First-principles data

At the SevenNet-0 (machine-learned potential) level, the Cr_Si defect (9-fold site) in orthorhombic Nb5Si3 (space group Fmmm) (1-in-12 replacement) shows a substitution energy E_sub of 2.00 eV.